First-principles data

* 4H-SiC(000-1), with one H on each top C atom, after replacing 9.2 H per nm² by F, 0.98 nm² cell: r2SCAN+rVV10 (remark: a rebuilt layer, which a real surface needn't reach; on the hexagonally stacked one of this polytype's two terraces; this coverage is unstable against its neighbours, or a lower structure was missed; this method missed its lab check on level shifts) highest occupied state of the slab's upper half relative to the vacuum level -6.63 eV, vacuum-referenced CBM projected on the upper half of the slab -4.88 eV
* GaN(10-10) with one NH<sub>2</sub> on each top Ga and one H on each top N, after 2.0 NH<sub>2</sub> per nm² are replaced by Br, simulation cell with a 0.99 nm² cross-section parallel to the surface: r2SCAN+rVV10 highest occupied state of the slab's upper half relative to the vacuum level -6.05 eV, vacuum-referenced CBM projected on the upper half of the slab -3.32 eV
* diamond(100)-(2×1), with one H on each dimer atom, after replacing 15.8 H per nm² by F, simulation cell with a 1.01 nm² cross-section parallel to the surface: r2SCAN+rVV10 (remark: this method missed its lab check on level shifts) highest occupied state of the slab's upper half relative to the vacuum level -8.27 eV, vacuum-referenced CBM projected on the upper half of the slab -3.26 eV
* fluorinated anatase TiO<sub>2</sub>(101) slab with 5.2 terminal F nm⁻² and 5.2 bridging F nm⁻², in which 3.4 O nm⁻² have been exchanged, each for 2 F, simulation cell with a 1.16 nm² cross-section parallel to the surface: r2SCAN+rVV10 (remark: a rebuilt layer, which a real surface needn't reach) highest occupied state of the slab's upper half relative to the vacuum level -9.74 eV, vacuum-referenced CBM projected on the upper half of the slab -6.89 eV